First-principles data

Within r2SCAN with independent particles and HSE06's gap, at long wavelengths, AlInBa2O5 (P6_3/mmc) is found to have a long-wavelength birefringence in the independent-particle approximation of 0.046 and a long-wavelength refractive index (IPA) of 1.84.

Within DFT-r2SCAN, ordered Rb0.5Li0.5Br (Cmc2_1) is found to have an ε_s of 8.1.

Within r2SCAN+U+rVV10, CrTlO2 (R-3m) is found to have a theoretical density of 9.28 g/cm³ and a D(E_F) of 0.23 per eV per atom.

Ca2CuZn2P3 (P63/mmc) was studied in r2SCAN+rVV10, where its computed Kane energy at the minimum direct band gap equals 0.00 eV.